Q: What does GGA-PBEsol give for tetragonal LaTeF [P4/nmm, #129]?
A: The volume is 23 Å³/atom.

Q: What does GGA-PBEsol give for Na2RaSnSe4 [I-42m]?
A: The mean electronic relative permittivity is 5.500, the long-wavelength refractive index (mean over directions) is 2.345 and the birefringence (extraordinary less ordinary index) is 0.028.